{"compound": "CuMn3O4", "space_group": "No. 69", "method": "WC", "remark": "doubtful: it includes the strain energy of another functional's geometry", "energy of mixing from CuO and MnO in the P42/mmc structure [meV/atom]": -88.79}